DFT results

A copper interstitial defect (Cu(i)) in NaCl-type rubidium hydride was studied in r2SCAN+rVV10 with HSE06 band edges, where its ZPL energy for electron capture by the +2 charge state equals 3.54 eV, its relaxation energy for electron capture in charge state +2 equals 1.03 eV, its average phonon energy for electron capture in charge state +2 equals 94 meV, its classical barrier height E_b for radiationless electron capture at defect charge +2 equals 1.53 eV, its emission peak energy for radiative electron capture in charge state +2 equals 2.51 eV and its free-to-bound emission linewidth at 300 K (electron capture in charge state +2) equals 0.75 eV.